{"formula": "Ga2SeS", "sg": "P3m1, No. 156", "xc": "PET-OMAD-S+D3(BJ) (machine-learned potential)", "volume [Å³ per atom]": 21.5}
{"formula": "TiHfCN", "sg": "R3m", "case": "neutral Hf vacancy, 28-atom cell, from the pure elements", "xc": "r²SCAN", "E_form [eV]": 5.21}
{"formula": "CoPtNi", "case": "(001)-oriented film, about 13 Å thick ({0001} on the underlying hexagonal axes)", "xc": "PW91", "mean density of states in a window of roughly ±0.2 eV centred on EF [states/eV per atom]": 1.243, "spin polarization P close to the Fermi level [%]": -67.53, "maximum site-projected spin moment [μB]": 1.927}
{"formula": "Nb2TiMoS8", "sg": "Pm, No. 6", "xc": "r²SCAN", "E_f [eV per atom]": -1.02}
{"formula": "B20 RhSn (001)", "case": "5.1 Å film", "xc": "DFT-LDA", "workfunction [eV]": 4.66}
{"formula": "FeSn2 (101)", "sg": "I4/mcm, No. 140", "case": "10.2 Å film", "xc": "PET-OMat-S (machine-learned potential)", "remark": "not the ground state", "E_surf [J/m^2]": 0.71}
{"formula": "MgSb2", "sg": "P21/m", "case": "(010) surface, 4.0 Å film", "xc": "GGA-PBEsol", "E_surf [J/m^2]": 0.48}
{"formula": "Zn2SeTe (100)", "sg": "Pmn21, No. 31", "case": "6.2 Å film", "xc": "GGA-PBE", "remark": "doubtful: it includes the strain energy of another functional's geometry", "E_surf [J/m^2]": 0.22}
{"formula": "InGaN2", "sg": "P3m1", "xc": "PET-OMat-S (machine-learned potential)", "second-order elastic constant C44 [GPa]": 66.61}
{"formula": "2H-CuInO2 (11-20)", "sg": "P63/mmc, No. 194", "case": "8.3 Å film", "xc": "DFT-LDA", "electron affinity χ [eV]": 4.75}
{"formula": "Zn2STe", "sg": "R3m", "case": "Bi substituting for Te, 1 in 7", "xc": "GGA-PBEsol", "lattice parameter a [Å]": 4.021, "c-axis length [Å]": 20.08, "mean distance between the dopant and its 4 nearest neighbours [Å]": 2.596, "volume change per atom [%]": 0.224}
{"formula": "Na4SnO4", "sg": "P-1, No. 2", "case": "neutral point defect Va_O (site 3 of 4), 36-atom cell, from the pure elements", "xc": "MACE-MPA-0 (machine-learned potential)", "E_form [eV]": 3.27}
{"formula": "GeSi2N4", "sg": "Pm, No. 6", "case": "point defect O_N (site 6 of 8), 1 in 16", "xc": "mBJ", "computed maximum bandgap in the neighbourhood of the Fermi energy [eV]": 4.051, "computed HOMO-LUMO energy gap ΔEHL [eV]": 0.000}
{"formula": "Ba4Y2ScInSe10", "sg": "Cm, No. 8", "xc": "DFT-LDA", "remark": "doubtful: it includes the strain energy of another functional's geometry", "enthalpy of mixing ΔH_mix from the Cmc21 end members Ba2YInSe5 and Ba2YScSe5 [meV per atom]": 3.555}
{"formula": "Ni2GaSb (100)", "sg": "Pmn21, No. 31", "case": "7.3 Å film", "xc": "DFT-LDA", "remark": "doubtful: it includes the strain energy of another functional's geometry", "E_surf [J/m^2]": 1.46}
{"formula": "HfZrTi2Si8", "sg": "C2, No. 5", "case": "point defect Al_Si (site 4 of 6), 1 in 24", "xc": "GGA-PBEsol", "remark": "doubtful: it relaxed to a cell whose proportions differ from the given one's by over 8%", "mean density of states in a window of roughly ±0.4 eV centred on EF [states/eV per atom]": 0.264}
{"formula": "In2Al5", "sg": "R-3m", "xc": "optB88-vdW", "remark": "doubtful: it includes the strain energy of another functional's geometry", "E_f [eV per atom]": 0.13}
{"formula": "D019 Ti3Sn (0001)", "case": "7.0 Å film", "xc": "PW91", "mean density of states in a window of roughly ±0.2 eV centred on EF [states/eV per atom]": 1.994}
{"formula": "InBP2 (11-20)", "sg": "R3m, No. 160", "case": "5.4 Å film", "xc": "r2SCAN+rVV10", "valence band maximum below the vacuum level [eV]": 4.33}
{"formula": "PtNiSi2", "case": "(110)-oriented film, about 9 Å thick, with Ir for the outermost Ni", "xc": "GGA-PBEsol", "workfunction [eV]": 5.05}
{"formula": "TiSe (100)", "sg": "Pnma, No. 62", "case": "9.6 Å film", "xc": "RPBE", "remark": "doubtful: the cells may differ in a second way, such as a distortion that only some of them made, so their differences needn't come from the stated change", "workfunction [eV]": 4.56}
{"formula": "Al4Sb3As", "sg": "P-43m, No. 215", "xc": "r²SCAN", "E_f [eV per atom]": -0.32}
{"formula": "orthorhombic NiGe", "sg": "Pnma", "xc": "GGA-PBEsol", "E_f [eV per atom]": -0.37}
{"formula": "Ru2B3 (10-10)", "sg": "P63/mmc, No. 194", "case": "10.0 Å film", "xc": "GGA-PBE", "mean density of states in a window of roughly ±0.2 eV centred on EF [states/eV per atom]": 0.334}
{"formula": "InAlN2", "sg": "P3m1", "case": "(11-20) surface, 8.3 Å film", "xc": "GGA-PBEsol", "E_surf [J/m^2]": 1.51}
{"formula": "Zn3STe2 (11-20)", "sg": "P3m1, No. 156", "case": "6.2 Å film", "xc": "HSE06@PBE", "computed energy gap [eV]": 2.54}
{"formula": "GeSiO4", "sg": "C2221", "case": "(110) surface, 15.0 Å film", "xc": "LAK", "electron affinity χ [eV]": 3.70}
{"formula": "Au5CoSn6", "sg": "P-3m1, No. 164", "case": "neutral point defect Co_i, 36-atom cell, from the pure elements", "xc": "r²SCAN", "E_form [eV]": 0.48}
{"formula": "AlN (110)", "sg": "F-43m, No. 216", "case": "4.6 Å film", "xc": "DFT-LDA", "⟨dNN⟩ [Å]": 1.807, "slab thickness d between the centres of the outermost atoms [Å]": 3.055, "minimum interatomic distance [Å]": 1.775}
{"formula": "MgCdZn4O6", "sg": "P3m1, No. 156", "xc": "GGA-PBEsol", "second-order elastic constant C13 [GPa]": 101.1, "second-order elastic constant C33 [GPa]": 202.9, "second-order elastic constant C44 [GPa]": 27.48, "Poisson's ratio (Hill)": 0.380}
{"formula": "ZrSnS4", "case": "Ga substituting for Sn in a sheet, 16.7% Ga", "xc": "GGA-PBEsol", "workfunction [eV]": 6.69}
{"formula": "BaCd2SbBi (11-20)", "sg": "P3m1, No. 156", "case": "9.9 Å film", "xc": "GGA-PBE", "electron affinity χ [eV]": 3.29}